Simulation summary

O interstitial in a W(110)/monoclinic HfO<sub>2</sub>(010)/W(110) stack, interface 2, 1.6 Å from the electrode's surface plane, 9.4×10¹³ /cm² by r2SCAN (remark: one site in one model; not checked against measurements) -> ΔE<sub>f</sub> at the gate-electrode Fermi level, O<sub>2</sub> molecules as reference -4.42 eV
La on Hf's site in a stack of amorphous HfO2 between TiN(001) electrodes with 5.2 more O per nm², 5.8 Å from the electrode's outer plane at interface 1, in the amorphous HfO2, at a site bonded to 7 O, 8.6×10¹³ per cm² by HSE06 (remark: one site in one model; includes a wider rearrangement of the stack; a hybrid's energy for a metal is a doubtful reference; not checked against measurements) -> defect formation energy at the Fermi energy of the electrode relative to double-hcp lanthanum and hcp hafnium 1.73 eV
Al substituting for Zr in a TiN(001)/monoclinic ZrO<sub>2</sub>(010)/TiN(001) stack carrying 5.5 extra O atoms per nm², in m-ZrO<sub>2</sub>, 5.9 Å from the outermost atomic plane of the electrode at interface 1, coordinated by 7 O, 9.2×10¹³ cm⁻² by HSE06 (remark: one site in one model; a hybrid's energy for a metal is a doubtful reference; not checked against measurements) -> formation energy at the electrode's Fermi level, against fcc Al and hcp Zr 2.35 eV
N on O's site in a stack of orthorhombic Hf0.5Zr0.5O2 between TiN(111) electrodes, 1.1 Å from the electrode's outer plane at interface 1, at a site bonded to 3 Ti + 1 Zr, 6.3×10¹³ per cm² by LAK (remark: one site in one model; far spins add noise; not checked against measurements) -> E<sub>form</sub> (E<sub>F</sub> = electrode Fermi level, μ referenced to molecular N<sub>2</sub> and O<sub>2</sub>) 2.38 eV
O on N's site in a stack of amorphous HfO2 between TaN(001) electrodes, in the electrode's outer plane at interface 1, at a site bonded to 1 Hf + 5 Ta, 8.0×10¹³ per cm² by HSE06 (remark: one site in one model; not checked against measurements) -> E<sub>form</sub> (E<sub>F</sub> = electrode Fermi level, μ referenced to molecular O<sub>2</sub> and N<sub>2</sub>) -0.88 eV
H_i in a stack of amorphous SiO<sub>2</sub> between Mo(110) electrodes at 1.8 excess O per square nanometre, 7.1 Å from the electrode's outer plane at interface 1, in the amorphous SiO<sub>2</sub>, 8.9×10¹³ per cm² by HSE06 (remark: one site in one model; includes a wider rearrangement of the stack; only one void was searched; not checked against measurements) -> ΔE<sub>f</sub> at the gate-electrode Fermi level, H<sub>2</sub> molecules as reference 1.09 eV
C_i defect in an MIM stack, Mo(110)/a-Al<sub>2</sub>O<sub>3</sub>/Mo(110), interface 1, 1.3 Å from the electrode's surface plane, 8.9×10¹³ /cm² by HSE06 (remark: one site in one model; includes a wider rearrangement of the stack; not checked against measurements) -> formation energy at the electrode's Fermi level (against graphite) 0.16 eV
Ti on Hf's site in a stack of amorphous HfO2 and amorphous SiO2 between TiN(001) electrodes with 1.7 more O per nm², 2.1 Å from the electrode's outer plane at interface 1 (with the amorphous HfO<sub>2</sub>), at a site bonded to 1 N + 6 O, 8.6×10¹³ per cm² by r2SCAN (remark: one site in one model; includes a wider rearrangement of the stack; not checked against measurements) -> formation energy at the electrode's Fermi level (against hcp Ti and hcp Hf) 0.41 eV
Si on Hf's site in a stack of amorphous HfO2 between Ti3AlC(001) electrodes, 3.2 Å from the electrode's outer plane at interface 1, in the amorphous HfO2, at a site bonded to 1 Al + 5 O, 7.2×10¹³ per cm² by r2SCAN (remark: one site in one model; not checked against measurements) -> energy of formation with respect to silicon and hexagonal close-packed hafnium, evaluated at the electrode Fermi level 3.63 eV
chlorine on oxygen's site in a stack of monoclinic HfO<sub>2</sub>(010) sandwiched between Pt(111) electrodes, interface 1, 2.1 Å from the electrode's outermost plane, site bonded to 2 Hf and 1 Pt, 9.4×10¹³ /cm² by LAK (remark: one site in one model; run without spin; not checked against measurements) -> E<sub>form</sub> (E<sub>F</sub> = electrode Fermi level, μ referenced to molecular Cl<sub>2</sub> and O<sub>2</sub>) 1.81 eV
interstitial O in a stack of monoclinic HfO2(010) between Mo(110) electrodes, 1.5 Å from the electrode's outer plane at interface 1, 9.4×10¹³ per cm² by LAK (remark: one site in one model; not checked against measurements) -> ΔE<sub>f</sub> at the gate-electrode Fermi level, O<sub>2</sub> molecules as reference -4.64 eV
F on O's site in a stack of orthorhombic Hf0.5Zr0.5O2 between W(001) electrodes with 6.0 more O per nm², 1.9 Å from the electrode's outer plane at interface 2, at a site bonded to 1 Hf + 2 W, 7.5×10¹³ per cm² by HSE06 (remark: one site in one model; not checked against measurements) -> E<sub>form</sub> (E<sub>F</sub> = electrode Fermi level, μ referenced to molecular F<sub>2</sub> and O<sub>2</sub>) -0.24 eV
V_O in TaN(001)/a-SiO<sub>2</sub>/TaN(001) with 4.0×10¹⁴ cm⁻² extra O, site in the amorphous SiO<sub>2</sub> film with 2 Si bonds, 9.9 Å from the electrode's outermost plane at interface 2, 8.0×10¹³ cm⁻² by r2SCAN (remark: one site in one model; not checked against measurements) -> ΔE<sub>f</sub> at the gate-electrode Fermi level, O<sub>2</sub> molecules as reference 5.72 eV, ΔE(O: this site → nearer interface), negative if favorable 1.98 eV
F_i in a stack of amorphous Al<sub>2</sub>O<sub>3</sub> between W(110) electrodes at 6.2 excess O per square nanometre, interface 1, 1.8 Å from the electrode's surface plane, 8.8×10¹³ /cm² by r2SCAN (remark: one site in one model; not checked against measurements) -> ΔE<sub>f</sub> at the gate-electrode Fermi level, F<sub>2</sub> molecules as reference -4.26 eV
an N vacancy in a stack of amorphous Ta2O5 between TiN(001) electrodes with 5.2 more O per nm², in the electrode's outer plane at interface 1, at a site bonded to 5 Ti, 8.6×10¹³ per cm² by r2SCAN (remark: one site in one model; not checked against measurements) -> ΔE<sub>f</sub> at the gate-electrode Fermi level, N<sub>2</sub> molecules as reference 2.55 eV